DFT results

PBEsol on HSE06 geometries predicts that Al on Zr's site next to Y on Zr's site in monoclinic ZrO2 [P21/c] (charge -1, spin 1/2, about C1 symmetry) (remark: this charge is never the stable one) has a total net spin on aluminum atoms of 0.00 electrons, a total net spin on oxygen atoms of 1.01 electrons, a total net spin on yttrium atoms of 0.01 electrons and a total net spin on zirconium atoms of -0.01 electrons.

PBEsol on HSE06 geometries predicts that an indium–indium defect pair (In<sub>Sn</sub>–In<sub>Sn</sub>) in cassiterite (tin(IV) oxide) (charge -1, spin 1/2, about Cs symmetry, nucleus: Sn with 6 O at 2.03 to 2.07 Å, 4.68 Å from the atom with the most spin) (remark: the isotropic part lacks core polarization) has an a<sub>iso</sub>(¹¹⁹Sn) of 35.9 MHz and a ¹¹⁹Sn dipolar hyperfine coupling T (A∥ = a<sub>iso</sub> + 2T) of 0.42 MHz.

r2SCAN ΔSCF on r2SCAN+rVV10 geometries gives a P atom (bonded to 3 H, and to Hf of the surface) of intact adsorbed PH3 on F-terminated m-HfO<sub>2</sub>(-111) (18.3 F nm⁻²) (coverage 0.76 per nm²) (remark: its lab check passed, but had no case like this; the surface is metastable, as it has a lower form; a bond of the surface opens) a binding energy E<sub>b</sub> of the phosphorus 2p3/2 level with respect to the vacuum level of the surface without adsorbates (calibrated to one measured line) of 137.48 eV.

harmonic transition-state theory on r2SCAN+rVV10//rev-vdW-DF2 gives the reaction WH2Cp2* + O* → WH2(Cp)* + cyclo[CH(O)CHCHCHCH]* on W(110) (remark: the same calculation in rev-vdW-DF2 missed its lab check on barriers; an adsorbate's ring lies on the surface, and has nearly left its metal; the saddle is only one stage's, and another may be higher; a lower path, on which other bonds change too, may exist; DFT didn't follow the whole path) a log10 of the forward rate coefficient in s⁻¹ per surface site at 200 °C, for unit coverages of the reactants of -13.6, a log10 of the forward rate coefficient in s⁻¹ per surface site at 300 °C, for unit coverages of the reactants of -9.1 and a log10 of the forward rate coefficient in s⁻¹ per surface site at 400 °C, for unit coverages of the reactants of -5.9.

r²SCAN predicts that substitutional Cu on the Si site at the Si-core vacancy-type Frank partial in carborundum (SiC) [P6<sub>3</sub>mc, No. 186] (4H polytype, Burgers vector 1/4[0001], line along ⟨11-20⟩, fault plane (0001), lowest core structure found, one defect per 12.3 Å of line) (remark: not checked against measurements) has a core-site defect level (0/-1) above bulk E<sub>v</sub> of 1.10 eV, an ε(+1/0) − E<sub>VBM</sub> in the bulk of 0.01 eV, an ε(0/-1) − E<sub>VBM</sub> in the bulk of 0.97 eV, an ε(-1/-2) − E<sub>VBM</sub> in the bulk of 1.63 eV and an ε(-2/-3) − E<sub>VBM</sub> in the bulk of 2.35 eV.

ωB97M-V//ωB97X-D3(BJ) predicts that the gas-phase dissociation RhCp(vtms) → RhCp + SiMe3(vinyl) (vtms: vinyltrimethylsilane) (remark: not checked against measurements) has a dissociation energy at 0 K of 2.11 eV.

HSE06 on r2SCAN geometries gives Bi dopant replacing Si at the Frank partial bounding an intrinsic stacking fault in elemental silicon (Si) [Fd-3m, No. 227] (Burgers vector 1/3⟨111⟩, line along ⟨110⟩, fault plane (111), core structure: 5/7 ring, with every atom fourfold, one defect per 15.4 Å of line) (remark: the same calculation in r2SCAN missed its lab check) a binding energy to the dislocation in charge state +1 (positive = attractive) of 0.73 eV.

r²SCAN gives an O atom (bonded to 2 In and 2 Zn; 2.65 Å from the defect) at an O vacancy with one H 2.2 Å away (charge -1; as H on metal; the missing O was bonded to 2 In and 1 Zn; the metals nearest to the vacant site are In at 1.6 Å, In at 1.8 Å, Zn at 2.3 Å, In at 3.2 Å and In at 3.3 Å) in indium zinc oxide (amorphous, 1 In per 1 Zn) (remark: such values missed their lab check; a learned potential made the glass; the structure isn't a minimum in HSE06; it may ionize in a larger cell; metals trap two of the electrons, and in HSE06 such forms are almost never as stable as charge +1) a C_Q(¹⁷O) of -1.08 MHz and an electric field gradient asymmetry parameter of 0.54.

r²SCAN predicts that an O atom (bonded to 3 In and 1 Ga; 3.10 Å from the defect) at an O vacancy holding one H (charge +1; as H on metal; the missing O was bonded to 3 In and 1 Zn; nearest metals In at 2.2 Å, In at 2.3 Å, Zn at 2.5 Å, In at 2.6 Å and Ga at 3.3 Å) in a-In–Ga–Zn–O with cation ratio In:Ga:Zn = 4:1:1 (remark: not checked against measurements; a learned potential made the glass; without the cell's charged background, about 0.2 eV higher per unit of positive charge; with the core hole its sign may differ) has an initial-state O 1s core-level binding energy shift relative to the O average in the defect-free film of 0.44 eV and an initial-state contribution to the O 1s binding energy shift, referenced to the same atom with no defect present of 0.02 eV.

harmonic transition-state theory on RPBE//rev-vdW-DF2 gives SiH<sub>2</sub>I<sub>2</sub>* → SiH<sub>2</sub>I* + I* on CoSi<sub>2</sub>(111), Si-terminated, 1.8 PF<sub>3</sub> nm⁻² precoverage (1.12 nm² cell) (remark: any barrier to entering the layer is left out) a log₁₀ of the reaction probability per gas-surface collision at 300 °C, without blocking by the layer of -12.6.

PBEsol predicts that the band of the Ge-H stretch of GeH bonded to three Ge (4 modes per cell) at the reacting site before the step S-H* + HfCl4 → S-HfCl3* + HCl on germanium (100)-(2×1) surface with one SH group and one hydrogen atom per dimer and the groups lined up on one side of the row (1.3 nm² cell) (remark: not checked against measurements) has a surface-normal component of the infrared intensity per cell of 33 km/mol.

r2SCAN+rVV10 gives a free-standing (001) slab of monoclinic (P21/c) HfO<sub>2</sub> with 6 cation layers (2×1 cell, bare, doped with 2 Lu for Hf and 1 O vacancy per 53 Å² cell, dopants in the second cation layer) (remark: not checked against measurements; includes a move of the O vacancy to the surface) a lutetium dissolution energy (bixbyite Lu<sub>2</sub>O<sub>3</sub> in, monoclinic HfO<sub>2</sub> out) of 0.324 eV per Lu and a doping-induced change in the vacuum level difference (dopant-side surface minus opposite surface) of -1.07 eV.